First-principles data

Crystal & Space group & Functional & Result \\
\hline
Cu2Cr2O7 & Fdd2 & r2SCAN+U shifted to the HSE06 gap & refractive index na at 589 nm 3.51; refractive index along the b axis at 589 nm 3.51; nc(589 nm) 3.66 \\
CuRuO(AsO4) & P-1 & r2SCAN shifted to the HSE06 gap & principal refractive index at 589 nm (35° from a) 1.51; refractive index n at 54° from [010] (λ = 589 nm) 2.48; 589 nm refractive index for polarization 3° off the c-axis 3.93 \\
Rb2PbCd2Se4 & C2/m & r2SCAN+rVV10 shifted to the HSE06 gap & index of refraction at 589 nm almost perpendicular to the ab-plane 2.66; principal refractive index at 589 nm (5° from a) 2.68; refractive index along the b axis at 589 nm 2.72 \\
CsNdS2 & P63/mmc & r2SCAN+rVV10 shifted to the HSE06 gap & no(589 nm) 2.32; nc(589 nm) 2.23 \\
AgRuO3 & R-3c & r2SCAN shifted to the HSE06 gap & no(589 nm) 3.93; nc(589 nm) 3.87 \\
CaCr2O7 & P2_1 & r2SCAN shifted to the HSE06 gap & principal refractive index at 589 nm (26° from a) 1.98; refractive index along the b axis at 589 nm 2.00; 589 nm refractive index for polarization 11° off the c-axis 2.02 \\
C4H4Ag2O4S & P2_1/c & r2SCAN+rVV10 shifted to the HSE06 gap & index of refraction at 589 nm almost perpendicular to the ab-plane 1.82; principal refractive index at 589 nm (8° from a) 1.97; refractive index along the b axis at 589 nm 1.98 \\
Tl4PbTe3 & I4/mcm & r2SCAN+rVV10 shifted to the HSE06 gap & no(589 nm) 5.83; nc(589 nm) 6.08 \\